crystal & space group & system & functional & remark & highest potential energy of any trajectory frame, referenced to the ideal crystal [eV] \\
\hline
cubic SiGe & No. 216 & Si PKA, bonded to 4 Ge, 144-atom cell at 0 K, kicked about 3° off [100], 53° from pointing at a bonded neighbour, on a line that passes 1.8 Å from the Ge atom 4.2 Å ahead, one trajectory after a recoil of 18.8 eV & RPBE on r2SCAN geometries & not checked against measurements & 14.08 \\